Computed values

When an In atom (bonded to 6 O at 2.09 to 2.45 Å) in amorphous In-Ga-Zn-O (In:Ga:Zn = 4:1:1) (defect-free, melt-quenched sample 5) is calculated with r²SCAN (remark: such values missed their lab check, which had only other elements; a learned potential made the glass), the ¹¹⁵In quadrupole coupling C_Q (eQV_zz/h) is -209 MHz and the quadrupolar asymmetry is 0.43.

When Si2Cl6 adsorbed on bare AlN(10-10) (coverage 1.08 per nm², intact) is calculated with r2SCAN+rVV10 (remark: not checked against measurements; at best metastable, as a reacted form is lower in r2SCAN+rVV10), the E_ads (negative for stable adsorption) is -1.13 eV.